Calculations on Cr2NiPt5 (I4/mmm) with r²SCAN yield a mean atomic volume of 14 Å^3/atom.